Computed values

1. Sc2ZrGa2 (P4/mbm): r²SCAN ε1 at 633 nm -1.8, imaginary dielectric function ε2(633 nm) 11
2. CaRh2GaSi (P4/nmm): r²SCAN zz component of the Ca electric-field-gradient tensor in its principal axis system 1.30 ×10²¹ V/m², Ca quadrupolar asymmetry parameter ηQ 0.00, unsigned quadrupole coupling constant (QCC) of Ca 1.29 MHz, highest ν_NQR(Ca) 0.275 MHz, zz component of the Ga electric-field-gradient tensor in its principal axis system -2.01 ×10²¹ V/m², Ga quadrupolar asymmetry parameter ηQ 0.00
3. Cs3RbAu2Sb2 (Pm): r2SCAN+rVV10 electron effective mass for density of states calculations 0.50 m0, conduction band effective density of states Nc at 300 K 8.9e+18 cm⁻³, spacing of the two lowest CBs 0.44 eV, mh* 1.7 m0, mh* (DOS) 1.6 m0, effective density of states for holes at T = 300 K 5.1e+19 cm⁻³
4. Zr2NbIr9 (P4/mmm): r²SCAN ρλ product along the least favorable axis 11.5 ×10⁻¹⁶ Ω m²
5. Gd2RuO6 (C2/c): r²SCAN net spin moment 0.00 Bohr magnetons per atom
6. PdAuGa4 (P4/mmm): r²SCAN interband imaginary permittivity ε″ at 0.5 eV 47, interband imaginary permittivity ε″ at 0.75 eV 36, interband imaginary permittivity ε″ at 1 eV 27, interband imaginary permittivity ε″ at 1.25 eV 18, interband imaginary permittivity ε″ at 1.5 eV 14, interband imaginary permittivity ε″ at 2 eV 12
7. Pt5Ge2 (C2/c): r²SCAN zz component of the Ge electric-field-gradient tensor in its principal axis system -7.96 ×10²¹ V/m², Ge quadrupolar asymmetry parameter ηQ 0.27, unsigned quadrupole coupling constant (QCC) of Ge 37.7 MHz, highest ν_NQR(Ge) 6.25 MHz
8. BaPd3S4 (Pm-3n): r²SCAN zz component of the Ba electric-field-gradient tensor in its principal axis system 0.00 ×10²¹ V/m², zz component of the S electric-field-gradient tensor in its principal axis system -19.3 ×10²¹ V/m², S quadrupolar asymmetry parameter ηQ 0.00, unsigned quadrupole coupling constant (QCC) of S 32.4 MHz, highest ν_NQR(S) 16.2 MHz
9. Fe6CoNi (R-3m): r²SCAN mean Bader effective charge QB of Fe 0.11 e, mean Bader effective charge QB of Co -0.26 e, mean Bader effective charge QB of Ni -0.41 e
10. YIrPO (P4/nmm): r²SCAN mean Bader effective charge QB of Y 2.14 e, mean Bader effective charge QB of Ir -0.45 e, mean Bader effective charge QB of P -0.26 e, mean Bader effective charge QB of O -1.42 e
11. TlFe2Br6Cl2 (P-3): r2SCAN+U+rVV10 effective mass of electrons in the (001) plane 0.70 m0, electron mass parallel to the c-axis 0.52 m0
12. Mg2MoRh5B2 (P4/mbm): r²SCAN wavelength of the dip in R(λ) 620 nm, dip reflectance 49 %
13. Mg2InAl (I4/mmm): r²SCAN free-carrier plasma frequency 9.19 eV, r.m.s. Fermi speed 13.7 ×10⁵ m/s, ρ0λ product 8.20 ×10⁻¹⁶ Ω m², minimum unscreened plasma frequency 8.46 eV, max. plasma freq. 9.53 eV, product of bulk resistivity and mean free path (ρ0λ) along the optimal axis 7.67 ×10⁻¹⁶ Ω m²
14. Cs3Pr2TbTe6 (C2/m): r2SCAN+rVV10 average Bader volume of Cs 40.4 Å3, average Bader volume of Pr 22.5 Å3, average Bader volume of Tb 18.8 Å3, average Bader volume of Te 50.7 Å3
15. Ag5F7 (P-1): r²SCAN electron effective mass at 9° from [1−11] 1.4 m0, electron effective mass at 26° from [1−1−1] 4.0 m0, electron eff. mass (25° off the (100) normal) 24 m0
16. Mg3Zn2In2 (C2/m): r²SCAN zz component of the Zn electric-field-gradient tensor in its principal axis system 2.68 ×10²¹ V/m², Zn quadrupolar asymmetry parameter ηQ 0.87, unsigned quadrupole coupling constant (QCC) of Zn 7.89 MHz, highest ν_NQR(Zn) 2.13 MHz, zz component of the In electric-field-gradient tensor in its principal axis system 7.07 ×10²¹ V/m², In quadrupolar asymmetry parameter ηQ 0.03
17. MgHfRhPt (F-43m): r²SCAN mean Bader effective charge QB of Mg 1.61 e, mean Bader effective charge QB of Hf 1.79 e, mean Bader effective charge QB of Rh -1.38 e, mean Bader effective charge QB of Pt -2.02 e
18. Sr3CaFe4O12 (Amm2): HSE06 size of the largest magnetic moment inside any iron atomic sphere 3.52 μ_B
19. Ti2Mn4Ge3C3 (C2/c): r²SCAN enthalpy of formation -0.33 eV atom⁻¹
20. Ca2NiIr4Ge3 (P-4m2): r²SCAN number of 4p electrons per germanium atom in filled states 3.0, DOS-weighted average of E − EF over occupied Ge 4p states -4.13 eV
21. Sc6GeSe2S3 (C2/m): r²SCAN number of 4p electrons per selenium atom in filled states 4.8, DOS-weighted average of E − EF over occupied Se 4p states -4.88 eV, number of 3p electrons per sulfur atom in filled states 4.8, DOS-weighted average of E − EF over occupied S 3p states -5.57 eV
22. ScTiCo2Sb2 (Pmn21): r²SCAN calculated energy band gap 0.00 eV
23. Pr7Ni3 (P63mc): r²SCAN bulk modulus B0 47 GPa
24. MgNiCu4Zn2 (P4/mmm): r²SCAN interband imaginary permittivity ε″ at 3 eV 9.8, interband imaginary permittivity ε″ at 5 eV 5.6
25. CaRuPtSi2 (I-4m2): r²SCAN bandgap calculated with spin–orbit coupling (SOC) 0.00 eV
26. Rb2Pt3Se4 (Fmmm): r2SCAN+rVV10 enthalpy of formation -0.76 eV atom⁻¹
27. LaAlSe2 (Pm): r²SCAN Al–Se nearest-neighbor distance 2.44 Å, La–Se nearest-neighbor distance 3.10 Å
28. Sr2TiPt4Sn3 (P-4m2): r²SCAN number of 5p electrons per tin atom in filled states 3.0, DOS-weighted average of E − EF over occupied Sn 5p states -3.26 eV
29. CoP4O12 (P21): r2SCAN+U P–O nearest-neighbor distance 1.48 Å, Co–O nearest-neighbor distance 1.92 Å
30. Fe9ZnSi2 (I4/mmm): r²SCAN wavelength of the dip in R(λ) 720 nm, dip reflectance 51 %
31. PbBi2Se2S2 (R-3m): r2SCAN+rVV10 electron effective mass for density of states calculations 0.22 m0, conduction band effective density of states Nc at 300 K 2.6e+18 cm⁻³, spacing of the two lowest CBs 0.86 eV, mh* 0.33 m0, mh* (DOS) 0.32 m0, effective density of states for holes at T = 300 K 4.5e+18 cm⁻³
32. KAg2PtF8 (P-1): r²SCAN hole eff. mass (17° from ab-plane normal) 4.5 m0, hole effective mass at 19° from the normal to the ac plane 9.3 m0, mh at 12° to [100] 32 m0